Relaxed structures from a DFT study of a Si vacancy near the interface of nitrided SiO2 on the polar faces of 4H-SiC

They can include metastable forms and reference structures, such as a clean host or a free molecule. Learned potentials proposed many of the starting structures, and made any amorphous part.

A periodic cell (C83H3N13O62Si121, charge -1, net moment 1 μB), relaxed in r2SCAN:
282
Lattice="11.0972 0 0 -0.4268 11.089 0 -0.4669 -0.38 26.8402" pbc="T T T"
C 7.974 0.713 0.569
C 2.011 2.072 0.747
C 3.267 7.295 0.729
C 0.191 7.955 0.715
C 10.116 2.951 0.831
C 6.324 6.524 0.776
C 1.196 5.066 0.902
N 8.362 8.797 0.905
N 5.386 9.577 0.882
N 10.529 10.985 0.924
N 4.984 1.393 0.954
N 7.081 3.62 0.997
N 4.173 4.294 1.001
N 9.235 5.833 1.027
N 2.429 10.262 0.968
Si 5.009 7.862 1.305
Si 10.033 9.301 1.325
Si 7.088 10.017 1.277
Si 1.558 0.34 1.404
Si 9.719 1.149 1.351
Si 6.662 1.917 1.383
Si 3.736 2.603 1.411
Si 8.034 7.086 1.426
Si 1.974 8.563 1.366
Si 4.12 10.77 1.39
Si 0.747 3.343 1.478
Si 8.764 4.148 1.471
Si 5.823 4.783 1.467
Si 2.922 5.517 1.475
Si -0.176 6.256 1.506
C 4.975 7.78 3.212
C 10.116 9.254 3.233
C 7.113 10.04 3.197
C 1.559 0.4 3.287
C 9.673 1.15 3.251
C 6.688 1.871 3.271
C 3.681 2.606 3.303
C 0.723 3.346 3.34
C 8.819 4.102 3.334
C 5.833 4.832 3.327
C 2.857 5.562 3.341
C 7.963 7.068 3.293
C 1.972 8.511 3.259
C 4.125 10.743 3.271
C -0.139 6.294 3.353
Si 6.261 0.15 3.897
Si 3.27 0.88 3.925
Si 8.389 2.366 3.921
Si 5.391 3.096 3.943
Si 7.534 5.34 3.943
Si 4.562 6.069 3.929
Si 1.572 6.797 3.943
Si 9.673 7.555 3.927
Si 6.682 8.308 3.873
Si 3.694 9.015 3.884
Si 0.71 9.766 3.917
Si 8.823 10.5 3.865
Si 0.291 1.633 3.972
Si 2.408 3.827 4.014
Si 10.539 4.564 3.995
C 6.265 0.144 5.791
C 3.284 0.876 5.808
C 8.393 2.364 5.805
C 5.385 3.091 5.841
C 7.516 5.343 5.812
C 4.562 6.074 5.803
C 1.57 6.806 5.824
C 9.667 7.572 5.802
C 6.677 8.295 5.773
C 3.701 9.011 5.784
C 0.726 9.776 5.824
C 8.818 10.488 5.756
C 0.294 1.642 5.859
C 2.385 3.827 5.906
C 10.506 4.608 5.871
Si 9.683 1.111 6.404
Si 6.688 1.866 6.43
Si 8.795 4.111 6.418
Si 5.817 4.828 6.436
Si 2.862 5.563 6.438
Si -0.156 6.338 6.428
Si 7.96 7.066 6.42
Si 4.983 7.789 6.424
Si 1.999 8.528 6.438
Si 10.111 9.289 6.424
Si 7.119 10.005 6.41
Si 4.135 10.732 6.423
Si 1.583 0.436 6.459
Si 3.655 2.591 6.478
Si 0.591 3.423 6.816
C 9.637 1.046 8.268
C 6.695 1.857 8.312
C 8.761 4.124 8.273
C 5.8 4.795 8.319
C 2.93 5.618 8.299
C -0.164 6.387 8.286
C 7.97 7.06 8.309
C 5.002 7.787 8.313
C 2.014 8.528 8.329
C 10.147 9.316 8.312
C 7.12 9.986 8.302
C 4.158 10.712 8.316
C 1.691 0.516 8.378
C 3.593 2.49 8.389
Si 10.06 2.811 8.66
Si 1.186 5.14 8.73
Si -0.081 -0.041 8.941
Si 7.972 0.611 8.931
Si 4.999 1.341 8.949
Si 7.106 3.591 8.93
Si 9.262 5.82 8.91
Si 6.259 6.537 8.938
Si 0.296 8.057 8.948
Si 8.427 8.792 8.933
Si 5.435 9.485 8.944
C 2.375 1.758 9.04
Si 4.085 4.295 8.96
Si 3.308 7.298 8.959
Si 2.458 10.241 8.965
C 2.115 2.02 10.531
C 10.139 2.835 10.573
C 1.185 5.089 10.651
C -0.085 -0.1 10.836
C 8.006 0.627 10.825
C 5.024 1.344 10.837
C 7.152 3.585 10.818
C 9.285 5.802 10.806
C 6.289 6.536 10.835
C 8.434 8.777 10.829
C 5.437 9.474 10.85
C 4.162 4.318 10.857
C 3.3 7.268 10.863
C 0.302 8.02 10.853
C 2.455 10.211 10.87
Si 0.788 3.306 10.99
Si 9.739 1.157 11.374
Si 6.724 1.863 11.433
Si 3.732 2.579 11.421
Si 8.904 4.048 11.354
Si 2.849 5.53 11.444
Si -0.091 6.26 11.423
Si 8.009 7.041 11.418
Si 1.623 0.384 11.461
Si 5.883 4.811 11.464
Si 5.005 7.742 11.49
Si 2.005 8.484 11.485
Si 10.14 9.278 11.464
Si 7.143 9.994 11.451
Si 4.166 10.712 11.466
C 0.801 3.272 12.743
C 9.753 1.169 13.288
C 6.711 1.871 13.304
C 3.713 2.588 13.34
C 8.94 4.029 13.287
C 8.024 7.044 13.287
C 7.137 9.997 13.343
C 5.932 4.817 13.382
C 2.844 5.487 13.395
C -0.095 6.23 13.393
C 4.994 7.709 13.416
C 1.993 8.47 13.375
C 10.138 9.301 13.378
C 4.165 10.696 13.359
C 1.623 0.402 13.466
Si 0.39 1.824 13.821
Si 2.239 3.715 13.814
Si -0.328 4.351 13.781
Si 6.284 0.149 13.943
Si 8.441 2.352 13.89
Si 7.702 5.308 13.886
Si 9.708 7.561 13.929
Si 3.71 8.968 13.931
Si 8.835 10.552 13.922
Si 3.359 0.874 13.992
Si 5.447 3.113 13.968
Si 4.572 5.946 14.032
Si 6.728 8.247 13.966
Si 1.589 6.709 14.061
Si 0.743 9.731 14.056
C 0.754 3.294 15.087
H 6.747 8.236 15.449
O 8.424 2.2 15.538
O 8.003 5.409 15.507
O 3.661 0.961 15.623
O 3.514 8.927 15.558
O 8.595 10.754 15.564
N 6.334 0.408 15.691
N 5.389 3.095 15.738
O 4.556 5.668 15.68
N 9.545 7.745 15.65
N 0.759 9.419 15.814
N 1.648 6.777 15.853
Si 7.959 0.767 16.174
H 0.716 3.288 16.175
Si 5.08 1.457 16.283
Si 2.152 8.42 16.28
Si 9.023 6.287 16.406
Si 5.022 4.486 16.713
O 10.39 5.417 16.709
Si -0.6 8.757 16.686
Si 0.635 6.242 17.176
O 6.132 5.17 17.696
O 8.245 6.747 17.721
O 0.048 7.67 17.721
O 7.957 0.885 17.759
O 3.932 3.924 17.825
O 2.603 8.4 17.814
O 9.776 9.668 17.822
O 4.926 1.513 17.904
Si 6.894 6.347 18.497
O 1.175 5.651 18.617
Si 4.005 2.579 18.741
O 5.985 7.681 18.668
O 0.283 0.638 18.819
O 2.52 1.975 18.939
Si 10.016 10.454 19.21
Si 7.636 0.387 19.253
Si 2.481 8.844 19.345
O 6.035 10.347 19.289
O 2.081 10.411 19.358
Si 1.728 0.729 19.553
Si 5.553 8.842 19.715
O 9.004 -0.264 19.776
O 7.444 5.82 19.917
Si 0.688 6.377 20.028
O 3.964 8.772 19.975
O 7.419 1.726 20.13
O 10.144 6.218 20.118
O 1.444 7.836 20.093
O 4.609 2.788 20.219
O -0.375 9.808 20.563
Si 8.804 5.52 20.745
O 8.92 3.89 20.85
O 6.244 8.467 21.121
O 1.428 0.861 21.155
Si 7.91 2.709 21.333
O 1.183 5.665 21.404
Si 5.115 2.613 21.742
Si 0.208 10.683 21.827
O 6.535 3.387 21.884
O 5.435 1.074 22.162
O 8.558 6.119 22.218
O 7.603 10.434 22.163
O 8.635 1.848 22.502
Si 6.611 9.212 22.492
O 10.523 0.073 22.762
O 3.977 3.118 22.758
O 1.252 9.921 22.808
Si 8.966 0.343 23.012
Si 1.28 5.783 23.012
O 5.311 9.808 23.239
O 7.337 8.159 23.433
Si 5.28 0.235 23.541
O 1.823 4.369 23.545
Si 7.721 6.604 23.494
O 2.331 6.922 23.466
O 6.382 5.711 23.676
O -0.11 6.123 23.751
O 3.719 0.221 23.875
Si 3.174 3.66 24.047
Si 2.026 10.367 24.173
O 8.62 0.021 24.577
O 4.572 7.322 24.704
O 6.141 0.86 24.782
O 4.187 4.685 24.781
Si 5.283 5.868 24.845
O 8.627 6.536 24.809
Si 2.974 7.525 24.816
O 2.554 9.062 24.941
O 1.5 0.146 25.137
O 2.637 2.537 25.078
Si 10.114 6.053 25.119
O -0.064 2.166 25.235
O 8.265 2.369 25.367
Si 7.598 0.867 25.537
O 9.968 4.472 25.479
Si 1.414 1.662 25.714
Si 9.725 2.916 25.857
O 2.513 6.706 26.145
O -0.307 7.151 26.14
O 6.112 5.868 26.223
H 0.776 4.687 26.652

A periodic cell (C83H3N13O62Si121, charge -1, net moment 1 μB), relaxed in r2SCAN:
282
Lattice="11.0972 0 0 -0.4268 11.089 0 -0.4669 -0.38 26.8402" pbc="T T T"
C 7.975 0.711 0.545
C 2.016 2.07 0.714
C 3.276 7.299 0.699
C 0.198 7.959 0.687
C 10.118 2.95 0.796
C 6.328 6.527 0.758
N 4.993 1.388 0.923
C 1.203 5.069 0.863
N 8.363 8.797 0.886
N 5.393 9.576 0.867
N 2.438 10.261 0.941
N 10.533 10.982 0.896
N 7.081 3.618 0.965
N 4.18 4.295 0.97
N 9.239 5.836 1.001
Si 9.719 1.146 1.316
Si 5.016 7.864 1.29
Si 1.983 8.562 1.338
Si 10.035 9.3 1.301
Si 7.092 10.017 1.262
Si 1.565 0.335 1.37
Si 6.668 1.914 1.356
Si 3.746 2.599 1.371
Si 0.752 3.344 1.432
Si 8.763 4.147 1.434
Si 5.829 4.786 1.44
Si 2.931 5.524 1.434
Si 8.038 7.087 1.409
Si 4.127 10.769 1.37
Si -0.17 6.262 1.47
C 9.672 1.146 3.214
C 6.698 1.867 3.242
C 4.982 7.784 3.201
C 1.982 8.509 3.23
C 10.114 9.251 3.208
C 7.117 10.04 3.186
C 1.566 0.391 3.252
C 3.699 2.603 3.261
C 0.733 3.346 3.291
C 8.817 4.099 3.294
C 5.843 4.839 3.3
C 2.869 5.574 3.296
C -0.131 6.301 3.313
C 7.968 7.068 3.278
C 4.13 10.745 3.252
Si 6.264 0.152 3.884
Si 3.274 0.882 3.903
Si 0.289 1.62 3.898
Si 8.395 2.365 3.895
Si 5.412 3.1 3.905
Si 2.438 3.839 3.926
Si 10.533 4.574 3.927
Si 7.544 5.338 3.925
Si 4.57 6.072 3.91
Si 1.579 6.798 3.914
Si 9.679 7.551 3.909
Si 6.688 8.308 3.865
Si 3.698 9.018 3.871
Si 0.71 9.752 3.881
Si 8.827 10.499 3.851
C 6.264 0.148 5.783
C 3.279 0.885 5.792
C 0.289 1.623 5.781
C 8.399 2.361 5.783
C 5.417 3.103 5.787
C 2.431 3.845 5.801
C 10.533 4.584 5.788
C 7.542 5.336 5.8
C 4.568 6.074 5.793
C 1.576 6.803 5.799
C 9.676 7.552 5.79
C 6.683 8.294 5.769
C 3.7 9.016 5.775
C 0.717 9.75 5.772
C 8.825 10.492 5.753
Si 1.572 0.403 6.421
Si 9.684 1.123 6.398
Si 6.693 1.872 6.421
Si 3.693 2.608 6.434
Si 8.824 4.098 6.408
Si 5.837 4.832 6.426
Si 2.863 5.569 6.42
Si -0.142 6.312 6.412
Si 7.968 7.06 6.417
Si 4.983 7.793 6.419
Si 1.995 8.527 6.427
Si 10.109 9.273 6.416
Si 7.119 10.01 6.407
Si 4.128 10.742 6.42
Si 0.727 3.344 6.461
C 1.545 0.234 8.255
C 9.678 1.117 8.271
C 6.702 1.864 8.309
C 3.867 2.652 8.265
C 0.636 3.437 8.268
C 8.793 4.101 8.276
C 5.833 4.839 8.313
C 2.866 5.575 8.293
C -0.146 6.344 8.284
C 7.97 7.057 8.309
C 4.986 7.786 8.311
C 2.005 8.518 8.324
C 10.102 9.277 8.309
C 7.12 10.002 8.302
C 4.138 10.729 8.316
Si 10.102 2.858 8.844
Si -0.123 -0.078 8.943
Si 7.986 0.638 8.93
Si 7.112 3.601 8.928
Si 1.145 5.087 8.867
Si 9.262 5.812 8.918
Si 6.267 6.554 8.94
Si 0.283 8.042 8.944
Si 8.406 8.779 8.936
Si 5.416 9.501 8.945
Si 4.98 1.364 8.952
Si 4.119 4.335 8.955
Si 3.279 7.281 8.952
Si 2.432 10.255 8.967
C 10.077 2.832 10.7
C 1.168 5.114 10.735
C -0.109 -0.101 10.848
C 7.994 0.63 10.831
C 5.009 1.354 10.844
C 7.134 3.596 10.827
C 9.272 5.802 10.826
C 6.277 6.545 10.84
C 8.415 8.777 10.835
C 2.072 2.039 10.892
C 4.15 4.329 10.864
C 3.284 7.267 10.864
C 0.282 8.021 10.859
C 5.418 9.481 10.851
C 2.436 10.214 10.877
Si 0.753 3.312 11.027
Si 9.715 1.146 11.427
Si 6.71 1.869 11.44
Si 8.869 4.059 11.416
Si 7.994 7.045 11.432
Si 1.598 0.366 11.506
Si 3.733 2.592 11.461
Si 5.866 4.82 11.475
Si 2.842 5.535 11.479
Si -0.115 6.273 11.466
Si 4.988 7.748 11.491
Si 1.989 8.486 11.489
Si 10.12 9.279 11.474
Si 7.124 9.998 11.454
Si 4.146 10.721 11.471
C 0.774 3.291 12.798
C 9.735 1.164 13.33
C 6.7 1.878 13.316
C 8.914 4.043 13.341
C 8.006 7.051 13.303
C 7.12 10.003 13.348
C 3.717 2.603 13.386
C 5.916 4.826 13.397
C 2.833 5.495 13.423
C -0.118 6.242 13.429
C 4.976 7.716 13.42
C 1.974 8.474 13.382
C 10.12 9.302 13.393
C 4.147 10.704 13.367
C 1.602 0.393 13.515
Si -0.353 4.365 13.835
Si 0.375 1.826 13.861
Si 8.424 2.354 13.92
Si 2.228 3.722 13.851
Si 7.676 5.321 13.918
Si 3.691 8.974 13.936
Si 8.816 10.549 13.945
Si 6.267 0.154 13.95
Si 3.344 0.881 14.016
Si 5.44 3.122 13.995
Si 9.686 7.57 13.952
Si 6.707 8.256 13.972
Si 4.559 5.955 14.051
Si 1.574 6.717 14.078
Si 0.724 9.732 14.081
C 0.739 3.302 15.132
O 7.961 5.435 15.54
H 6.722 8.247 15.455
O 3.652 0.965 15.648
O 8.407 2.193 15.566
O 3.495 8.93 15.565
O 8.569 10.737 15.587
N 6.316 0.406 15.701
O 4.557 5.676 15.699
N 9.519 7.755 15.672
N 5.397 3.1 15.764
N 0.741 9.415 15.836
N 1.636 6.781 15.869
Si 7.94 0.757 16.191
H 0.703 3.294 16.22
Si 5.073 1.462 16.299
Si 2.139 8.424 16.296
Si 8.999 6.3 16.428
Si 5.018 4.492 16.73
O 10.367 5.424 16.717
Si -0.617 8.758 16.705
Si 0.618 6.243 17.182
O 6.123 5.169 17.723
O 0.032 7.669 17.739
O 7.936 0.874 17.775
O 3.918 3.928 17.831
O 8.236 6.755 17.754
O 2.595 8.411 17.828
O 9.754 9.668 17.838
O 4.92 1.515 17.921
Si 6.883 6.347 18.519
O 1.166 5.648 18.617
O 5.971 7.68 18.683
O 0.289 0.634 18.815
Si 4.001 2.587 18.75
O 2.519 1.982 18.965
Si 10.011 10.46 19.216
Si 7.63 0.39 19.274
O 6.037 10.343 19.323
Si 2.476 8.847 19.361
O 2.084 10.416 19.384
Si 1.725 0.732 19.564
Si 5.546 8.838 19.735
O 9.011 -0.234 19.797
O 7.433 5.816 19.938
Si 0.684 6.375 20.025
O 3.957 8.771 19.994
O 7.41 1.737 20.138
O 10.14 6.219 20.12
O 1.439 7.833 20.102
O 4.62 2.813 20.22
O -0.378 9.801 20.56
Si 8.802 5.526 20.753
O 8.923 3.897 20.868
O 6.236 8.447 21.138
O 1.407 0.864 21.164
Si 7.914 2.712 21.342
O 1.185 5.651 21.393
Si 5.121 2.62 21.74
Si 0.202 10.673 21.825
O 6.542 3.387 21.904
O 5.432 1.076 22.148
O 8.566 6.144 22.219
O 7.585 10.432 22.159
O 8.648 1.839 22.498
Si 6.598 9.208 22.5
O 10.516 0.042 22.768
O 3.978 3.123 22.751
O 1.257 9.91 22.793
Si 8.962 0.331 23.004
Si 1.282 5.786 22.997
O 5.296 9.81 23.236
O 2.33 6.931 23.441
Si 5.273 0.24 23.527
O 1.827 4.378 23.547
Si 7.722 6.614 23.494
O 7.328 8.168 23.452
O 6.39 5.708 23.663
O -0.111 6.127 23.73
O 3.711 0.233 23.858
Si 3.178 3.665 24.039
Si 2.028 10.366 24.154
O 8.614 0.012 24.569
O 4.579 7.323 24.669
O 6.136 0.866 24.767
O 4.195 4.684 24.774
Si 5.288 5.87 24.826
O 8.628 6.541 24.808
Si 2.983 7.531 24.787
O 2.569 9.068 24.923
O 1.496 0.141 25.115
O 2.64 2.535 25.062
Si 10.118 6.055 25.098
O -0.063 2.166 25.204
O 8.263 2.368 25.34
Si 7.593 0.867 25.517
O 9.968 4.471 25.452
Si 1.413 1.659 25.685
Si 9.724 2.915 25.823
O 2.527 6.71 26.116
O -0.295 7.155 26.113
O 6.117 5.884 26.203
H 0.784 4.695 26.613

A periodic cell (C83H3N13O62Si121), relaxed in r2SCAN:
282
Lattice="11.0972 0 0 -0.4268 11.089 0 -0.4669 -0.38 26.8402" pbc="T T T"
C 7.956 0.706 0.557
C 1.997 2.065 0.736
C 3.254 7.288 0.726
C 0.18 7.95 0.703
C 10.1 2.944 0.815
C 6.312 6.516 0.772
C 1.183 5.06 0.892
N 8.348 8.791 0.902
N 5.372 9.569 0.881
N 10.515 10.977 0.914
N 4.967 1.386 0.953
N 7.062 3.613 0.989
N 4.157 4.287 1.002
N 9.221 5.828 1.021
N 2.417 10.253 0.962
Si 9.699 1.14 1.326
Si 4.996 7.854 1.297
Si 10.021 9.294 1.312
Si 7.073 10.011 1.265
Si 1.546 0.33 1.381
Si 6.646 1.909 1.37
Si 3.718 2.596 1.399
Si 8.746 4.141 1.448
Si 8.021 7.08 1.418
Si 1.962 8.555 1.357
Si 4.106 10.761 1.381
Si 0.732 3.335 1.454
Si 5.808 4.777 1.458
Si 2.908 5.509 1.468
Si -0.189 6.253 1.487
C 9.65 1.138 3.23
C 4.961 7.77 3.212
C 10.104 9.247 3.228
C 7.097 10.032 3.192
C 1.549 0.388 3.27
C 6.67 1.865 3.265
C 3.663 2.601 3.304
C 0.702 3.335 3.322
C 8.798 4.095 3.316
C 5.817 4.826 3.324
C 2.84 5.55 3.343
C -0.15 6.293 3.337
C 7.952 7.063 3.29
C 1.961 8.504 3.257
C 4.112 10.736 3.266
Si 6.248 0.143 3.888
Si 3.257 0.872 3.913
Si 0.267 1.61 3.915
Si 8.372 2.359 3.902
Si 5.376 3.091 3.936
Si 7.518 5.336 3.931
Si 4.546 6.06 3.927
Si 1.559 6.792 3.934
Si 9.663 7.548 3.919
Si 6.668 8.3 3.867
Si 3.684 9.007 3.878
Si 0.699 9.758 3.905
Si 8.807 10.488 3.851
Si 2.383 3.816 3.996
Si 10.514 4.566 3.95
C 8.805 10.472 5.749
C 6.256 0.14 5.788
C 3.275 0.871 5.802
C 0.264 1.599 5.804
C 8.378 2.359 5.792
C 5.365 3.09 5.841
C 10.49 4.602 5.825
C 7.503 5.34 5.805
C 4.538 6.058 5.809
C 1.561 6.8 5.822
C 9.665 7.56 5.804
C 6.665 8.284 5.773
C 3.694 9.005 5.783
C 0.721 9.774 5.822
C 2.333 3.808 5.922
Si 1.585 0.43 6.449
Si 9.655 1.092 6.386
Si 6.674 1.863 6.422
Si 8.778 4.11 6.397
Si 5.807 4.824 6.436
Si 2.837 5.554 6.441
Si -0.157 6.324 6.415
Si 7.954 7.062 6.417
Si 4.971 7.78 6.423
Si 1.994 8.525 6.434
Si 10.106 9.282 6.42
Si 7.107 9.996 6.406
Si 4.13 10.726 6.418
Si 3.644 2.58 6.48
Si 0.529 3.317 6.614
C 9.662 1.071 8.253
C 6.701 1.864 8.306
C 8.784 4.127 8.258
C 5.812 4.798 8.321
C 2.906 5.584 8.31
C -0.149 6.355 8.284
C 7.979 7.064 8.309
C 4.999 7.779 8.314
C 2.015 8.535 8.329
C 10.156 9.319 8.311
C 7.127 9.993 8.3
C 4.159 10.715 8.315
C 1.685 0.58 8.379
C 3.592 2.487 8.401
Si 10.1 2.85 8.641
Si -0.072 -0.031 8.949
Si 7.984 0.622 8.928
Si 7.122 3.593 8.93
Si 1.194 5.187 8.878
Si 9.265 5.823 8.915
Si 6.267 6.541 8.944
Si 8.432 8.797 8.936
Si 5.439 9.484 8.947
Si 5.015 1.335 8.959
Si 4.108 4.296 8.977
Si 3.306 7.291 8.97
Si 0.303 8.055 8.954
Si 2.466 10.251 8.973
C 2.383 1.807 9.051
C 2.143 2.028 10.541
C 10.168 2.848 10.558
C 1.21 5.114 10.728
C -0.073 -0.094 10.837
C 8.022 0.636 10.82
C 5.039 1.35 10.839
C 7.171 3.59 10.816
C 9.299 5.809 10.81
C 6.301 6.543 10.839
C 8.444 8.784 10.829
C 5.446 9.48 10.849
C 4.178 4.326 10.87
C 3.311 7.272 10.87
C 0.309 8.022 10.857
C 2.462 10.218 10.87
Si 0.806 3.31 11.016
Si 9.754 1.164 11.376
Si 6.74 1.869 11.438
Si 3.754 2.589 11.44
Si 8.922 4.057 11.359
Si 8.02 7.049 11.425
Si 1.633 0.387 11.474
Si 5.903 4.818 11.475
Si 2.881 5.543 11.491
Si -0.09 6.276 11.465
Si 5.018 7.749 11.499
Si 2.014 8.489 11.494
Si 10.147 9.283 11.471
Si 7.153 10.002 11.454
Si 4.177 10.717 11.474
C 0.81 3.272 12.763
C 9.764 1.176 13.286
C 6.723 1.878 13.305
C 3.725 2.594 13.348
C 8.954 4.034 13.289
C 8.036 7.051 13.29
C 7.147 10.005 13.341
C 5.947 4.823 13.388
C 2.862 5.492 13.422
C -0.087 6.237 13.415
C 5.005 7.716 13.421
C 2.003 8.475 13.377
C 10.148 9.308 13.38
C 4.176 10.701 13.361
C 1.634 0.408 13.468
Si 0.398 1.826 13.838
Si 2.25 3.718 13.834
Si -0.319 4.355 13.802
Si 6.295 0.155 13.949
Si 8.451 2.357 13.895
Si 7.716 5.315 13.894
Si 9.714 7.571 13.945
Si 3.72 8.974 13.938
Si 8.844 10.559 13.925
Si 3.371 0.878 13.999
Si 5.462 3.12 13.98
Si 6.739 8.256 13.972
Si 4.591 5.954 14.052
Si 1.601 6.718 14.081
Si 0.752 9.735 14.064
C 0.763 3.295 15.104
O 8.435 2.206 15.54
O 8.02 5.415 15.509
H 6.759 8.248 15.453
O 3.671 0.965 15.626
O 3.519 8.938 15.562
O 8.605 10.764 15.562
N 6.343 0.415 15.692
N 5.4 3.099 15.742
O 4.581 5.677 15.693
N 9.547 7.758 15.658
N 0.765 9.427 15.816
N 1.662 6.789 15.863
Si 7.969 0.774 16.183
H 0.726 3.29 16.192
Si 5.089 1.462 16.293
Si 2.161 8.433 16.294
Si 9.033 6.295 16.416
Si 5.036 4.49 16.726
O 10.404 5.428 16.703
Si -0.596 8.769 16.694
Si 0.645 6.252 17.186
O 6.151 5.164 17.704
O 8.254 6.75 17.729
O 0.056 7.681 17.723
O 7.962 0.891 17.764
O 3.937 3.927 17.824
O 2.611 8.415 17.824
O 9.776 9.68 17.822
O 4.933 1.519 17.91
Si 6.903 6.347 18.506
O 1.183 5.658 18.621
Si 4.011 2.587 18.75
O 5.99 7.68 18.664
O 0.298 0.639 18.819
O 2.53 1.98 18.953
Si 10.024 10.462 19.214
Si 7.642 0.392 19.262
O 6.047 10.347 19.291
Si 2.492 8.85 19.36
O 2.096 10.417 19.376
Si 1.737 0.733 19.566
Si 5.564 8.841 19.716
O 9.015 -0.249 19.784
O 7.453 5.82 19.924
Si 0.697 6.379 20.036
O 3.976 8.771 19.982
O 7.423 1.734 20.135
O 10.153 6.22 20.125
O 1.453 7.838 20.099
O 4.623 2.808 20.221
O -0.369 9.805 20.559
Si 8.812 5.525 20.754
O 8.927 3.896 20.865
O 6.261 8.458 21.117
O 1.425 0.86 21.166
Si 7.917 2.712 21.342
O 1.195 5.66 21.405
Si 5.12 2.618 21.745
Si 0.209 10.675 21.828
O 6.542 3.385 21.9
O 5.426 1.073 22.151
O 8.559 6.136 22.22
O 7.591 10.439 22.164
O 8.645 1.846 22.506
Si 6.606 9.21 22.489
O 10.521 0.056 22.765
O 3.98 3.121 22.761
O 1.251 9.907 22.806
Si 8.967 0.338 23.009
Si 1.283 5.779 23.011
O 5.294 9.801 23.221
O 7.328 8.167 23.445
Si 5.268 0.228 23.525
Si 7.715 6.612 23.493
O 2.333 6.918 23.469
O 1.821 4.366 23.553
O 6.377 5.716 23.675
O -0.112 6.12 23.744
O 3.709 0.217 23.872
Si 3.174 3.658 24.047
Si 2.021 10.358 24.169
O 8.62 0.019 24.577
O 4.568 7.32 24.727
O 6.13 0.85 24.77
O 4.185 4.681 24.79
Si 5.28 5.865 24.845
O 8.62 6.537 24.81
Si 2.969 7.522 24.819
O 2.548 9.058 24.949
O 1.493 0.138 25.134
O 2.634 2.533 25.08
Si 10.108 6.051 25.105
O -0.073 2.163 25.225
O 8.248 2.369 25.36
Si 7.585 0.863 25.518
O 9.959 4.471 25.476
Si 1.406 1.658 25.696
Si 9.712 2.913 25.837
O 2.499 6.699 26.147
O -0.311 7.146 26.132
O 6.112 5.857 26.224
H 0.769 4.686 26.642
